DFT results

At the r²SCAN+rVV10 level, the (101) surface of Cu2Al2Te3S (C2) shows a valence band maximum below the vacuum level of 5.17 eV.